Task: estimate the optPBE-vdW result for orthorhombic PtFe3Zr8 (C222).
Answer: calculated electronic band gap 0.00 eV

Q: What does rVV10 give for monoclinic Ge2PtSe2Te2 (C2/m)?
A: The calculated electronic band gap is 0.00 eV.

Task: estimate the HSE result for rhombohedral ordered Cs0.5K0.5O4Cl (R-3m).
Answer: calculated electronic band gap 7.87 eV

Task: estimate the BEEF-vdW result for the (001) surface of Li3Ba2TaN4 (C2/c) (9.6 Å film).
Answer: ionization potential 2.66 eV